First-principles data

rhombohedral KInO<sub>2</sub> in R-3m (start: r²SCAN) was studied in GW (G0W0 from r2SCAN), where its calculated band gap equals 4.24 eV.
orthorhombic Ba<sub>2</sub>GeSe<sub>4</sub> in Ama2 was studied in HSE06 hybrid DFT, where its calculated band gap equals 2.74 eV.
Within r2SCAN+rVV10, the (100) monoclinic AgIn<sub>4</sub>AlSe<sub>8</sub> surface in P2 is found to have a surface energy per unit area of 0.61 J m-2.
Within r2SCAN meta-GGA, Fe15RuP64 in C2 is found to have a D<sub>calc</sub> of 4.28 g/cc, an E<sub>hull</sub> (compound itself excluded from the hull) of 30 meV atom⁻¹ and a cohesive energy of 4.00 eV/atom.
Within r2SCAN meta-GGA, triclinic Ag<sub>5</sub>Se<sub>3</sub> in P-1 is found to have a net magnetization of 0.00 μB/atom.
Within HSE06 hybrid DFT, tetragonal LiIn<sub>2</sub>AsSe<sub>2</sub> in I-4m2 is found to have a calculated band gap of 1.46 eV.
rhombohedral BiAlO<sub>3</sub> in R3c was studied in r2SCAN meta-GGA, where its D<sub>calc</sub> equals 8.49 g/cc, its E<sub>hull</sub> (compound itself excluded from the hull) equals 52 meV atom⁻¹ and its cohesive energy equals 5.13 eV/atom. As measured, it has a density of 8.201 g/cm³ (perovskite, from unit-cell volume).
Within r2SCAN+rVV10, CuGeAsS in Pca21 is found to have a shear modulus of elasticity of 39 GPa and an elastic modulus of 102 GPa.